DFT results

| Formula | Symmetry | Functional | μ_spin(Pd) [μ_B] |
|---|---|---|---|
| Pd | Fm-3m | r²SCAN0 | 0.51 |